Tc3N (#187) by DFT-r2SCAN -> formation energy -0.20 eV per atom
Mn2LiB7 (#6) by DFT-r2SCAN -> volume 7.5 Å³ per atom
AlLiC (#216) by DFT-r2SCAN -> volume 9.8 Å³ per atom
Ba2Ge4Te3Se7 (#9) by r²SCAN+rVV10 -> lattice thermal conductivity along a at 300 K by the Boltzmann equation in r2SCAN 0.27 W/(m K), lattice thermal conductivity along b at 300 K by the Boltzmann equation in r2SCAN 0.28 W/(m K), lattice thermal conductivity along c at 300 K by the Boltzmann equation in r2SCAN 0.26 W/(m K), free path beyond which half of the heat is carried at 300 K by the Boltzmann equation in r2SCAN 7.7 nm, mean lattice thermal conductivity with one isotope of each element at 300 K by the Boltzmann equation in r2SCAN 0.27 W/(m K), share of the heat-carrying phonons' scattering that is by four-phonon collisions at 300 K by the Boltzmann equation in r2SCAN 23.5 %
(110) AlSc3O surface (#221) by DFT-r2SCAN -> work function 2.82 eV
CrPdAgO4 (#91) by r²SCAN+U -> volume 11.9 Å³ per atom
AuPt2Sc3SiSb2 (#44) by DFT-r2SCAN -> bulk modulus 117 GPa
ScAgSe2 (#160) by DFT-HSE06 -> calculated least direct gap 2.44 eV
SnHf4Pt3S16 (#166) by MPB, on r²SCAN+rVV10 with the gap of HSE06 -> least pitch of two waveguides at 1310 nm 959 nm
Re5TiO18 (#164) by r²SCAN, for the best-conducting or the mean polarisation -> energy of the lowest plasmon for the best-conducting or the mean polarisation 1.72 eV
Ti6Ru6AsP5 (P-62m), spin-orbit: if heavy by DFT-r2SCAN -> logarithmic mean energy of the phonons that couple in r2SCAN, with any correction for spin-orbit coupling 15.9 meV, London penetration depth without defects in r2SCAN, with any correction for spin-orbit coupling 151 nm, coherence length without defects in r2SCAN, with any correction for spin-orbit coupling 2 nm, spread of the superconducting gap over the Fermi surface in r2SCAN, with any correction for spin-orbit coupling 23 %, product of λ and the phonons' mean square energy in r2SCAN, with any correction for spin-orbit coupling 851 meV²
Cu3Au-type Ni3Mn by DFT-r2SCAN -> net magnetic moment 1.39 μB per atom [measured: saturation moment per atom = 1.02 μB (Cu3Au type (L1_2))]
CaAl2Si2-type BaCd2As2 (P-3m1) by r²SCAN+rVV10 -> volume 27.2 Å³ per atom
AlN (F-43m), temperature: 300 by DFT-r2SCAN -> lattice thermal conductivity in its best direction at 300 K by the Boltzmann equation in r2SCAN 312.86 W/(m K), mean lattice thermal conductivity with one isotope of each element at 300 K by the Boltzmann equation in r2SCAN 313.18 W/(m K), share of the heat-carrying phonons' scattering that is by four-phonon collisions at 300 K by the Boltzmann equation in r2SCAN 2.0 %, free path beyond which half of the heat is carried at 300 K by the Boltzmann equation in r2SCAN 170.0 nm, lattice thermal conductivity along a at 300 K by the Boltzmann equation in r2SCAN 312.86 W/(m K), lattice thermal conductivity along b at 300 K by the Boltzmann equation in r2SCAN 312.86 W/(m K) [measured: AlN (P63mc): thermal conductivity = 2.5 W/(cm K), or 250 W/(m K) (single crystal, 300 K, grown by sublimation)]
Mn2Cr3Li13Si10HF10 (#99) by a learned potential, at 300 K with vibrations, on a structure that the potential relaxed and DFT didn't -> volume at 300 K with vibrations by a learned potential 10.23 Å³ per atom
Hf2BeB3 (P6/mmm) by the Boltzmann equation for a metal (r²SCAN, scaled by Ziman's formula, with PBEsol's spin-orbit correction) -> phonon-limited resistivity at 77 K by Ziman's formula in r2SCAN, with any correction for spin-orbit coupling 0.89 μΩ cm